First-principles data

PET-OMat-S (machine-learned potential) run on Ti2NbC2N (I4mm) finished: lowest optical phonon at the zone centre (negative if imaginary) = 191.8 cm⁻¹